Simulation summary

AlSb (space group F-43m), C on Al's site, charge -1
functional: DFT-r2SCAN
direction-independent on-site spring constant k of carbon: 7.8 eV/Å²

wurtzite ZnO (space group P63mc), C on O's site, charge +4, C relaxed off the site, like an interstitial beside a vacancy
functional: DFT-r2SCAN
remark: rough, as an atom is too loosely held to be harmonic
on-site force constant of C along the softest direction: 1.8 eV/Å²
intermediate principal on-site spring constant k$_{mid}$ of carbon: 4.0 eV/Å²
largest eigenvalue of the on-site force-constant matrix of C: 102 eV/Å²